Simulation summary

- a 3-layer stack of BN in Ab Bc Cb stacking, sites lettered from the bottom, anions in capitals: optB86b-vdW (remark: not checked against measurements) avg. ESP at layer 2 atoms minus avg. ESP at layer 1 atoms (bottom-up numbering) 159.6 mV, avg. ESP at layer 3 atoms minus avg. ESP at layer 2 atoms (bottom-up numbering) -18.0 mV
- 5-layer stack of WS2 in AbA BcB CbC BcB CaC stacking, sites lettered from the bottom, anions in capitals: DFT (LDA) (remark: not checked against measurements) avg. ESP at layer 2 atoms minus avg. ESP at layer 1 atoms (bottom-up numbering) -66.2 mV, avg. ESP at layer 3 atoms minus avg. ESP at layer 2 atoms (bottom-up numbering) -1.0 mV, avg. ESP at layer 4 atoms minus avg. ESP at layer 3 atoms (bottom-up numbering) 0.1 mV, avg. ESP at layer 5 atoms minus avg. ESP at layer 4 atoms (bottom-up numbering) -89.5 mV